First-principles data

Compound & Space group & System & Theory & Result & observed \\
\hline
tetragonal Ag2CuTaTe4 & No. 111 & - & r2SCANh & calculated smallest direct gap 2.323 eV & - \\
ScCuOS & R-3m & - & DD-RSH-CAM & calculated smallest direct gap 3.103 eV & - \\
Rb$_4$H$_4$TeS$_3$ & P1 & in the K$_4$H$_4$TeS$_3$ lattice & DFT-LDA & calculated smallest direct gap 1.024 eV & - \\
AlB3N4 & P-43m & -1.5% uniaxial strain along [111] & HSE06 hybrid DFT & calculated smallest direct gap 4.940 eV & - \\
Mg$_4$SeTe$_3$ & I$\bar{4}$2m & (001) in-plane biaxial strain of -0.8% & DD-RSH-CAM+SOC & calculated smallest direct gap 3.429 eV & - \\
LaFClI & R3m & -1.5% biaxial strain in the (0001) plane & PBEsol+D3 & calculated smallest direct gap 2.851 eV & - \\
ZnHg$_3$Se$_4$ & I$\bar{4}$2m & - & HSE06 hybrid DFT & calculated smallest direct gap 0.360 eV & - \\
Cu$_3$AgCl$_4$ & I$\bar{4}$2m & (001) in-plane biaxial strain of +1.6% & HSEsol & calculated smallest direct gap 2.078 eV; energy relative to the unstrained cell 0.821 meV/atom; mean in-plane stress, positive in tension 0.399 GPa & - \\
W$_2$SnS$_3$Se$_3$ & Cm & - & GW (G₀W₀@r2SCAN) & calculated smallest direct gap 0.801 eV & - \\
Sr$_2$CN$_2$Cl$_2$ & C2/m & - & N12 & calculated smallest direct gap 4.876 eV & - \\
InGa$_2$B$_2$P$_5$ & R3m & - & r2SCAN+SOC & calculated smallest direct gap 0.352 eV & - \\
3R delafossite YCuO$_2$ & - & (11$\bar{2}$0) in-plane biaxial strain of +1% & DD-RSH-CAM+SOC & calculated smallest direct gap 5.130 eV & - \\
AgIn2GaF6 & P-3m1 & - & r2SCAN meta-GGA & calculated smallest direct gap 3.224 eV & - \\
VRhGe & F$\bar{4}$3m & in the VCoGe lattice & r2SCAN meta-GGA & calculated smallest direct gap 1.166 eV & - \\
LiSr$_2$AgP$_2$ & P$\bar{6}$m2 & - & GGA-PBEsol & calculated smallest direct gap 0.781 eV & - \\
Sn2AlNbO6 & Pmm2 & - & M05-2X & calculated smallest direct gap 4.915 eV & - \\
RbBiSe$_2$ & R$\bar{3}$m & - & LDA (VWN) & calculated smallest direct gap 1.367 eV & - \\
CaHOF & R3m & - & vdW-DF3-opt2 & calculated smallest direct gap 4.822 eV & - \\
Hf$_2$TiSe$_3$S$_3$ & P1 & pressure: 1.5 GPa & HSE06+D3(BJ) & calculated smallest direct gap 1.363 eV & - \\
PdTeO$_4$ & C2/c & - & DSH & calculated smallest direct gap 3.147 eV & - \\
SrB$_2$C$_2$ & I4/mcm & - & GGA-PBEsol & calculated smallest direct gap 0.497 eV & - \\
Na2HfAs2 & P-3m1 & on the lattice of Na2ThAs2 & PBEsol+SOC & calculated smallest direct gap 0.508 eV & - \\
Ga$_5$P$_2$As$_2$Sb & I$\bar{4}$m2 & - & GGA-PBEsol & calculated smallest direct gap 0.433 eV & - \\
PtSnS2Se & C2/m & - & rVV10 & calculated smallest direct gap 0.829 eV & - \\
LiC$_2$O$_2$ & C2/m & +2% biaxial (010) strain at constant perpendicular cell length & HISS & calculated smallest direct gap 4.837 eV; energy relative to the unstrained cell 3.135 meV/atom; mean in-plane stress, positive in tension 2.186 GPa & - \\
stannite Cu2CdSnSe4 & I-42m & +1.5% uniaxial strain along [001] & HSEsol & calculated smallest direct gap 0.674 eV; energy relative to the unstrained cell 0.695 meV/atom; uniaxial stress, positive in tension 0.633 GPa & unstrained Cu2CdSnSe4 (I-42m): band gap 0.9 eV \\
AlBP$_2$ & P3m1 & under uniaxial strain of +1.5% in the [1$\bar{1}$00] direction & GGA-PBEsol & calculated smallest direct gap 1.069 eV & - \\
CdPb$_3$S$_3$Se & Pmmm & - & GW (G₀W₀@HSE06) & calculated smallest direct gap 0.832 eV & - \\
Mg$_5$ZnO$_6$ & P4/mmm & - & DFT-LDA & calculated smallest direct gap 3.756 eV & - \\
MgCdSn$_2$Sb$_4$ & I$\bar{4}$ & - & HISS & calculated smallest direct gap 0.957 eV; hole mass (harmonic mean over directions) 0.138 m_e & - \\
Zn2HgAsI3 & Pm & +0.8% biaxial strain in the (010) plane & sX-LDA & calculated smallest direct gap 1.320 eV & - \\
CsKS$_2$ & Imm2 & - & HSEsol & calculated smallest direct gap 2.922 eV & - \\